PW6B95-D3(BJ)//ωB97X-D3(BJ) run on the reactant complex of the gas-phase addition WOCl4 + N2H4 → W(NH2NH)(OH)Cl4, singlet (remark: not checked against measurements) finished: H − H(separated reactants) at 298 K = -79.7 kJ/mol